Calculated properties

hexagonal La₂O₃ (P3̄m1, trigonal)
functional: WC
remark: doubtful
directional harmonic mean hole mass ⟨1/mh*⟩⁻¹: 1.676 m0

hexagonal diamond Si, +3% biaxial strain parallel to (0001)
functional: SCC-DFTB (tight binding)
directional harmonic mean hole mass ⟨1/mh*⟩⁻¹: 0.165 m0
strain energy per atom: 24.58 meV/atom
mean in-plane stress (negative in compression): 6.178 GPa
experiment: unstrained Si (phase not stated): hole mass 0.16 m_e (lowest hole mass)

Cd₂As₂O₇ (C2/m, monoclinic), in the Zn₂As₂O₇ lattice
functional: r2SCAN meta-GGA
directional harmonic mean hole mass ⟨1/mh*⟩⁻¹: 1.501 m0

Al₃GaN₄ (Pm, monoclinic)
functional: DFT (PBEsol)
directional harmonic mean hole mass ⟨1/mh*⟩⁻¹: 0.662 m0

CuAu-type GaInP₂
functional: DFT-LDA
directional harmonic mean hole mass ⟨1/mh*⟩⁻¹: 0.159 m0

Mo₄WS₁₀ (Cm, monoclinic), (100) plane strained biaxially by +3%, remaining dimensions unchanged
functional: GFN1-xTB (tight binding)
directional harmonic mean hole mass ⟨1/mh*⟩⁻¹: 0.946 m0
strain energy per atom: 15.31 meV/atom
mean in-plane stress (negative in compression): 4.402 GPa

La3Ti2N3O4 (I-4m2), -1.5% biaxial strain in the (001) plane
functional: DFT (PBEsol)
directional harmonic mean hole mass ⟨1/mh*⟩⁻¹: 0.592 m0
strain energy per atom: 6.163 meV/atom
mean in-plane stress (negative in compression): -4.958 GPa

1T-SnSSe, (0001) plane strained biaxially by +1.5%, remaining dimensions unchanged
functional: PBE+D3(BJ)
directional harmonic mean hole mass ⟨1/mh*⟩⁻¹: 0.540 m0
strain energy per atom: 4.563 meV/atom
mean in-plane stress (negative in compression): 2.010 GPa

Sr2BiNbO6 (I4/m), at 2.5 GPa
functional: mBJ
directional harmonic mean hole mass ⟨1/mh*⟩⁻¹: 0.438 m0

CsLiSO (P3m1), on the lattice of RbLiSO
functional: DFT (PBE)
directional harmonic mean hole mass ⟨1/mh*⟩⁻¹: 4.632 m0

Mo₂S₃Te, free-standing 2D crystal
functional: DFT (PBE)
directional harmonic mean hole mass ⟨1/mh*⟩⁻¹: 1.401 m0

MnMgS₂ (P4̄m2, tetragonal)
functional: TPSS
remark: doubtful
directional harmonic mean hole mass ⟨1/mh*⟩⁻¹: 1.700 m0